DFT results

crystal, space group, system, functional, remark, result
PbCd3Se2Te2, No. 6, "neutral cadmium-site vacancy (site 1 of 3), 32-atom cell, from the pure elements", HSE06, -, formation energy E_f 2.20 eV
LaPd4Sn6, I-42m, "(001) surface, 10.0 Å film", MACE-MPA-0 (machine-learned potential), -, γ_surf 0.60 J m-2
C40 CrSi2, P6222, "Pd substituting for Si, 1 in 18", PET-OMat-S (machine-learned potential), -, substitution energy E_sub 0.73 eV
Ba2In7Al, P-4m2, "neutral In vacancy (site 3 of 5), 30-atom cell", HSE06, -, DOS within ~0.4 eV of E_F 0.297 states/eV per atom
Sr2MgAu3Al4, P-4m2, "neutral Sr interstitial, 30-atom cell", HISS, -, DOS within ~0.4 eV of E_F 0.350 states/eV per atom
Ti5In4Al, P4/mmm, -, PET-OMAD-S (machine-learned potential), -, enthalpy of formation -0.25 eV atom⁻¹
BaNi3P2 (100) surface, No. 12, 6.6 Å film, PBEsol, -, γ_surf 0.99 J m-2
GdNi4Ge, No. 65, -, r2SCAN, -, bulk elastic modulus 159 GPa
Mn2Fe5Al (100) surface, No. 139, 3.9 Å film, PBEsol, doubtful, γ_surf 2.84 J m-2
Ba3W2O9, No. 167, "gallium substitutional on tungsten, 1 in 4", HSE06, -, calculated widest DOS gap near the Fermi level E_F 2.403 eV; calculated E_LUMO − E_HOMO 2.391 eV; total magnetization of the cell 3 μB; maximum site-projected spin moment 0.665 μB
Mg2GaSbN4, No. 26, -, r2SCAN, doubtful, orientationally averaged effective hole mass (harmonic average) 1.503 m_0
Sn5Ge8Si, No. 8, "neutral germanium-site vacancy (site 6 of 8), 42-atom cell", BEEF-vdW, -, DOS within ~0.4 eV of E_F 0.189 states/eV per atom
Cs2TlRuF6 (110) surface, No. 225, 9.8 Å film, HSE06, -, VBM depth below vacuum 5.12 eV
NbMo3S2Se6, P3m1, -, r²SCAN+rVV10, -, DOS within ~0.4 eV of E_F 0.222 states/eV per atom
Sc8GeAs5, No. 82, "phosphorus substitutional on arsenic (site 1 of 2), 1 in 10", r²SCAN+rVV10, -, DOS within ~0.4 eV of E_F 0.843 states/eV per atom
CaGa2Sn, Pnma, -, HSE06, doubtful: it includes the strain energy of another functional's geometry, enthalpy of formation -0.35 eV atom⁻¹